r2SCAN run on Al3Pt4Y2 (space group Cmce, No. 64) finished: ε_2 at 3 eV excluding the intraband (Drude) term = 11, ε_2 at 5 eV excluding the intraband (Drude) term = 8.3
r2SCAN run on Ag2Al7La2Sr (space group R-3m, No. 166) finished: Fermi-level density of states = 0.44 per eV per atom
r2SCAN run on GdTl (space group P4/mmm, No. 123) (remark: metallic, and in good metals electrons carry most of the heat) finished: Pugh ratio (K/G) = 2.49, speed of sound (longitudinal) = 2.83 km/s, transverse speed of sound = 1.45 km/s, mean sound speed = 1.62 km/s, θ_Debye = 160 K, minimum lattice thermal conductivity = 0.35 W m⁻¹ K⁻¹
r2SCAN run on Sc4ZrPd (space group P4/mmm) finished: magnetic moment = 0.00 μ_B/atom
r2SCAN+rVV10 run on La6PtTe5 (space group C2/m, No. 12) finished: mean atoms-in-molecules (AIM) basin volume for La = 24.2 Å^3, mean atoms-in-molecules (AIM) basin volume for Pt = 39.2 Å^3, mean atoms-in-molecules (AIM) basin volume for Te = 42.4 Å^3
r2SCAN run on YbNiB4 (space group Pbam) finished: mean atoms-in-molecules (AIM) basin volume for Yb = 12.3 Å^3, mean atoms-in-molecules (AIM) basin volume for Ni = 9.8 Å^3, mean atoms-in-molecules (AIM) basin volume for B = 8.4 Å^3
r2SCAN run on Ag3CuTi8 (space group P4/mmm, No. 123) (remark: metallic, and in good metals electrons carry most of the heat) finished: Wiedemann–Franz electronic thermal conductivity at 300 K = 19 W m⁻¹ K⁻¹, Pugh ratio (K/G) = 2.36, speed of sound (longitudinal) = 5.50 km/s, transverse speed of sound = 2.86 km/s, mean sound speed = 3.20 km/s, θ_Debye = 373 K, minimum lattice thermal conductivity = 0.96 W m⁻¹ K⁻¹
r2SCAN run on Ga2NiZr2 (space group C2/m, No. 12) finished: V_zz at the Ni nucleus = 3.68 ×10²¹ V/m², asymmetry parameter of the electric field gradient at Ni = 0.38, magnitude of C_Q(Ni) = 14.4 MHz, highest-frequency Ni NQR line = 7.39 MHz
r2SCAN+rVV10 run on C10H5Cl2NO2 (space group P-1, No. 2) finished: Pugh ratio (K/G) = 2.15, speed of sound (longitudinal) = 3.51 km/s, transverse speed of sound = 1.88 km/s, mean sound speed = 2.10 km/s, θ_Debye = 281 K, minimum lattice thermal conductivity = 0.82 W m⁻¹ K⁻¹
r2SCAN run on CaCu9Mg2 (space group P63/mmc, No. 194) finished: ε_2 at 0.5 eV excluding the intraband (Drude) term = 133, ε_2 at 0.75 eV excluding the intraband (Drude) term = 86, ε_2 at 1 eV excluding the intraband (Drude) term = 36, ε_2 at 1.25 eV excluding the intraband (Drude) term = 17, ε_2 at 1.5 eV excluding the intraband (Drude) term = 11, ε_2 at 2 eV excluding the intraband (Drude) term = 8.4
r2SCAN run on MnRh2Ga4 (space group P4/mmm) (remark: metallic, and in good metals electrons carry most of the heat) finished: Pugh ratio (K/G) = 3.44, speed of sound (longitudinal) = 4.83 km/s, transverse speed of sound = 2.21 km/s, mean sound speed = 2.49 km/s, θ_Debye = 301 K, minimum lattice thermal conductivity = 0.85 W m⁻¹ K⁻¹
r2SCAN run on Hf4In3Mn (space group P4/mmm, No. 123) finished: ε_2 at 0.5 eV excluding the intraband (Drude) term = 48, ε_2 at 0.75 eV excluding the intraband (Drude) term = 38, ε_2 at 1 eV excluding the intraband (Drude) term = 30, ε_2 at 1.25 eV excluding the intraband (Drude) term = 27, ε_2 at 1.5 eV excluding the intraband (Drude) term = 22, ε_2 at 2 eV excluding the intraband (Drude) term = 16
r2SCAN run on BaGa2MgSi (space group Imm2, No. 44) finished: L* (CIELAB colour) = 77, CIELAB a* = 1, CIE b* = -6, metric chroma C*_ab = 6
r2SCAN run on CuInMgNi (space group F-43m, No. 216) finished: bulk modulus B = 108 GPa
r2SCAN run on Mg6Au5In (space group Immm) finished: occupation n_5d per Au atom = 9.8, barycentre of the filled part of the Au 5d band referenced to the Fermi energy = -5.09 eV, occupation n_5s per In atom = 1.6, barycentre of the filled part of the In 5s band referenced to the Fermi energy = -5.92 eV, occupation n_5p per In atom = 3.3, barycentre of the filled part of the In 5p band referenced to the Fermi energy = -3.15 eV
r2SCAN+U run on BaF8V2 (space group C2/m, No. 12) finished: b-axis electron effective mass = 28 m_e, electron mass 19° off the a-axis = 29 m_e